Calculated properties

## FeAlF5 (space group Immm)
r²SCAN+U results
minimum zone-centre optical phonon frequency over the two magnetic orderings: 25 cm⁻¹
Γ-point spin-phonon shift: 1 cm⁻¹